First-principles data

| Compound | Case | Theory | Remark | Harmonic vibrational frequency [1/cm] |
|---|---|---|---|---|
| low-cristobalite SiO₂(101) (single-silanol coverage: 4.9 nm⁻²) | band of the Si-O stretch of O bonded to Ru and Si (one mode per cell) at the reacting site before the step O-Ru(C5H5)* + H2O + H2O → O-Ru(OH)* + CpH + H2O (earlier: RuCp2 binds at O-H and loses Cp as CpH), 1.6 nm² cell | rev-vdW-DF2 | such values missed their lab check in r2SCAN+rVV10 | 981 |